Calculated properties

NbC8 (space group P6/mmm)
functional: anisotropic Eliashberg theory in PBEsol
critical temperature within the anisotropic Migdal–Eliashberg formalism: 3.3 K

tetragonal C4 Nb1 Ti3 (space group I4/mmm)
functional: anisotropic Eliashberg theory in PBEsol
critical temperature within the anisotropic Migdal–Eliashberg formalism: 0.8 K

orthorhombic Al9 Co3 Y2 (space group Cmcm)
functional: anisotropic Eliashberg theory in PBEsol
critical temperature within the anisotropic Migdal–Eliashberg formalism: 0.0 K

trigonal B6 C6 Li1 Mg1 Na2 (space group P312)
functional: anisotropic Eliashberg theory in PBEsol
critical temperature within the anisotropic Migdal–Eliashberg formalism: 33.2 K

NbTcN (space group P4/nmm)
functional: anisotropic Eliashberg theory in PBEsol
critical temperature within the anisotropic Migdal–Eliashberg formalism: 4.8 K

monoclinic Mo4 N3 Ti1 (space group P21/m)
functional: anisotropic Eliashberg theory in PBEsol
critical temperature within the anisotropic Migdal–Eliashberg formalism: 9.5 K

rhombohedral N1 Tc7 (space group R-3)
functional: anisotropic Eliashberg theory in PBEsol
critical temperature within the anisotropic Migdal–Eliashberg formalism: 11.4 K

hexagonal Ba1 Ge3 (space group P63/mmc)
functional: anisotropic Eliashberg theory in PBEsol
critical temperature within the anisotropic Migdal–Eliashberg formalism: 5.0 K
experimental value: superconducting temperature = 4 K (P63/mmc)

cubic Tc2 Ti1 V1 (space group Fm-3m)
functional: anisotropic Eliashberg theory in PBEsol
critical temperature within the anisotropic Migdal–Eliashberg formalism: 0.8 K

rhombohedral ScV2MoC3H (space group R3m)
functional: anisotropic Eliashberg theory in PBEsol
critical temperature within the anisotropic Migdal–Eliashberg formalism: 11.1 K

Ca2YTe3 (space group P4/nmm)
functional: anisotropic Eliashberg theory in PBEsol
critical temperature within the anisotropic Migdal–Eliashberg formalism: 1.5 K

tetragonal Hf2 Nb9 Tc1 (space group P4/mmm)
functional: anisotropic Eliashberg theory in PBEsol
critical temperature within the anisotropic Migdal–Eliashberg formalism: 13.0 K

Sc4ZrP5 (space group P63/mmc)
functional: anisotropic Eliashberg theory in PBEsol
critical temperature within the anisotropic Migdal–Eliashberg formalism: 2.2 K

rhombohedral C2 Ti1 V1 (space group R-3m)
functional: anisotropic Eliashberg theory in PBEsol
critical temperature within the anisotropic Migdal–Eliashberg formalism: 3.2 K

tetragonal Hf4 N5 Nb1 (space group I4/m)
functional: anisotropic Eliashberg theory in PBEsol
critical temperature within the anisotropic Migdal–Eliashberg formalism: 6.7 K

V5WSi2 (space group P-4m2)
functional: anisotropic Eliashberg theory in PBEsol
critical temperature within the anisotropic Migdal–Eliashberg formalism: 22.9 K

orthorhombic Bi3 Pd1 (space group Pnma)
functional: anisotropic Eliashberg theory in PBEsol
critical temperature within the anisotropic Migdal–Eliashberg formalism: 3.3 K

orthorhombic H4 Li1 Pd3 (space group Pbam)
functional: anisotropic Eliashberg theory in PBEsol
critical temperature within the anisotropic Migdal–Eliashberg formalism: 11.9 K

CaB2 (space group P6/mmm)
functional: anisotropic Eliashberg theory in PBEsol
critical temperature within the anisotropic Migdal–Eliashberg formalism: 47.6 K

NiAs-type palladium monotelluride
functional: anisotropic Eliashberg theory in PBEsol
critical temperature within the anisotropic Migdal–Eliashberg formalism: 3.2 K
experimental value: superconducting temperature = 3.85 K (NiAs type, depends on preparation and exact stoichiometry)

rhombohedral Hf2 N4 Ti1 Zr1 (space group R-3m)
functional: anisotropic Eliashberg theory in PBEsol
critical temperature within the anisotropic Migdal–Eliashberg formalism: 7.5 K

trigonal Be7 Pd4 Si1 (space group P-3m1)
functional: anisotropic Eliashberg theory in PBEsol
critical temperature within the anisotropic Migdal–Eliashberg formalism: 1.3 K

monoclinic Bi1 Se3 Sn1 (space group P21/m)
functional: anisotropic Eliashberg theory in PBEsol
critical temperature within the anisotropic Migdal–Eliashberg formalism: 2.6 K

tetragonal N5 Sc1 Ti4 (space group I4/m)
functional: anisotropic Eliashberg theory in PBEsol
critical temperature within the anisotropic Migdal–Eliashberg formalism: 7.3 K

hexagonal Pb3 Sn1 (space group P63/mmc)
functional: anisotropic Eliashberg theory in PBEsol
critical temperature within the anisotropic Migdal–Eliashberg formalism: 5.7 K

hexagonal Sc1 Tc4 Zr1 (space group P63mc)
functional: anisotropic Eliashberg theory in PBEsol
critical temperature within the anisotropic Migdal–Eliashberg formalism: 12.1 K

tetragonal Li3 Nb7 Pd2 (space group P4/mmm)
functional: anisotropic Eliashberg theory in PBEsol
critical temperature within the anisotropic Migdal–Eliashberg formalism: 3.8 K

cubic C4 Nb3 Ta1 (space group Pm-3m)
functional: anisotropic Eliashberg theory in PBEsol
critical temperature within the anisotropic Migdal–Eliashberg formalism: 10.4 K

LiPdH2 (space group I41/amd)
functional: anisotropic Eliashberg theory in PBEsol
critical temperature within the anisotropic Migdal–Eliashberg formalism: 0.8 K

In3O (space group P-3m1)
functional: anisotropic Eliashberg theory in PBEsol
critical temperature within the anisotropic Migdal–Eliashberg formalism: 5.2 K

orthorhombic H3 Li2 Pd1 (space group Immm)
functional: anisotropic Eliashberg theory in PBEsol
critical temperature within the anisotropic Migdal–Eliashberg formalism: 14.4 K

rhombohedral B1 Li3 O1 (space group R-3m)
functional: anisotropic Eliashberg theory in PBEsol
critical temperature within the anisotropic Migdal–Eliashberg formalism: 19.7 K